Calculated properties

We ran BEEF-vdW on Ta2RhAuCo2Cd2 (space group P-4m2) and found that its electronic DOS in a window of about ±0.4 eV centered on the Fermi energy is 0.597 states/eV per atom, its spin polarization ratio near the Fermi energy is 1.16 % and its largest single-site spin moment (m_max) is 1.126 μ_B.
When AgAs8Cu3Pt4 (space group P-3m1, trigonal) is calculated with r²SCAN, the electronic DOS in a window of about ±0.4 eV centered on the Fermi energy is 0.384 states/eV per atom.
We ran WC on MoNb2Se8 (space group C2/m, monoclinic) and found that its electronic DOS in a window of about ±0.4 eV centered on the Fermi energy is 0.564 states/eV per atom.
We ran r²SCAN on Al4Cu2NiRh (space group Imma, orthorhombic) and found that its electronic DOS in a window of about ±0.4 eV centered on the Fermi energy is 0.290 states/eV per atom and its total-energy difference E − E(ordered Amm2) is 0.048 meV atom⁻¹.
When Nb2PdTa8 (space group C2/m, monoclinic) (uniaxial strain ε = +0.8% along [010]) is calculated with EV93, the electronic DOS in a window of about ±0.4 eV centered on the Fermi energy is 0.971 states/eV per atom.
We ran HSE06 on Cu4Pd3Pt (space group Im-3m, cubic) and found that its electronic DOS in a window of about ±0.4 eV centered on the Fermi energy is 0.558 states/eV per atom.
When Ir2MnTa (space group Pmmm, orthorhombic) (pressurized to 4 GPa) is calculated with r²SCAN (remark: not the ground state), the electronic DOS in a window of about ±0.4 eV centered on the Fermi energy is 0.587 states/eV per atom, the spin polarization ratio near the Fermi energy is -3.25 % and the largest single-site spin moment (m_max) is 3.075 μ_B.
We ran HSE06 on RuCoNi2Si8 (space group R-3m) (at 9 GPa) and found that its electronic DOS in a window of about ±0.4 eV centered on the Fermi energy is 0.195 states/eV per atom.
We ran HSE06 on CuMn3Ni7Pt (space group Pmmm, orthorhombic) and found that its electronic DOS in a window of about ±0.4 eV centered on the Fermi energy is 0.279 states/eV per atom, its spin polarization ratio near the Fermi energy is -21.03 % and its largest single-site spin moment (m_max) is 4.083 μ_B.
When AgAuIn4Ni6 (space group P3m1, trigonal) is calculated with PBEsol, the electronic DOS in a window of about ±0.4 eV centered on the Fermi energy is 0.586 states/eV per atom.
When Mo2PdPt7W2 (space group Pmm2, orthorhombic) ((001)-plane biaxial strain: +1.5%) is calculated with PBEsol, the electronic DOS in a window of about ±0.4 eV centered on the Fermi energy is 0.567 states/eV per atom, the strain-induced change in total energy is 12.33 meV atom⁻¹ and the ⟨σ∥⟩ (tension positive) is 8.697 GPa.
When VMo3SSe7 (space group Pm) is calculated with TM, the electronic DOS in a window of about ±0.4 eV centered on the Fermi energy is 0.313 states/eV per atom.
When MnCo3Ga2 (space group P-3m1) (at 6 GPa) is calculated with PBEsol+SOC, the electronic DOS in a window of about ±0.4 eV centered on the Fermi energy is 0.643 states/eV per atom, the largest single-site spin moment (m_max) is 2.818 μ_B and the highest atom-resolved orbital moment mL in absolute value is 0.017 μ_B.
We ran PBEsol on AlGaNi2Sn (space group P21/m, monoclinic) and found that its electronic DOS in a window of about ±0.4 eV centered on the Fermi energy is 0.252 states/eV per atom, its arithmetic mean of the Voigt and Reuss shear moduli is 64.43 GPa, its E_VRH is 165.9 GPa, its ω_max(Γ) of the simulation cell is 332.5 cm⁻¹, its total-energy difference E − E(ordered P2/m) is 2.701 meV atom⁻¹ and its VRH Poisson's ratio is 0.287.
When Ni2GeS4 (space group Fd-3m) (+3% biaxial strain in the (001) plane, other dimensions held) is calculated with PBEsol, the electronic DOS in a window of about ±0.4 eV centered on the Fermi energy is 0.697 states/eV per atom, the strain-induced change in total energy is 17.87 meV atom⁻¹ and the ⟨σ∥⟩ (tension positive) is 5.388 GPa.
When Al7CoMoNb2 (space group Cm, monoclinic) is calculated with vdW-DF2, the electronic DOS in a window of about ±0.4 eV centered on the Fermi energy is 0.500 states/eV per atom.
We ran PBEsol on W6CoPtNi4 (space group Amm2) and found that its electronic DOS in a window of about ±0.4 eV centered on the Fermi energy is 0.786 states/eV per atom.
We ran PBEsol on Al2In2S3Se (space group C2/m, monoclinic) and found that its electronic DOS in a window of about ±0.4 eV centered on the Fermi energy is 0.078 states/eV per atom.
We ran LAK on SnGePb4 (space group P-3m1) and found that its electronic DOS in a window of about ±0.4 eV centered on the Fermi energy is 0.242 states/eV per atom.
We ran PBEsol+SOC on Fe2Ni9Cu (space group P4/mmm) and found that its electronic DOS in a window of about ±0.4 eV centered on the Fermi energy is 0.955 states/eV per atom, its largest single-site spin moment (m_max) is 2.762 μ_B and its highest atom-resolved orbital moment mL in absolute value is 0.053 μ_B.
When CaGaPd (space group P21/c, monoclinic) is calculated with r²SCAN, the electronic DOS in a window of about ±0.4 eV centered on the Fermi energy is 0.383 states/eV per atom.
When MgNiPt2 (space group P4/mmm, tetragonal) (AFM, alternating (100) planes) is calculated with mBEEF, the electronic DOS in a window of about ±0.4 eV centered on the Fermi energy is 0.672 states/eV per atom and the largest single-site spin moment (m_max) is 0.976 μ_B.
When Mg4NiPd2RhSb4 (space group I222, orthorhombic) is calculated with PBEsol, the electronic DOS in a window of about ±0.4 eV centered on the Fermi energy is 0.506 states/eV per atom.
We ran MGGAC on Bi9Cd4Sr9 (space group Pbam, orthorhombic) ((010)-plane biaxial strain: +1%) and found that its electronic DOS in a window of about ±0.4 eV centered on the Fermi energy is 0.283 states/eV per atom.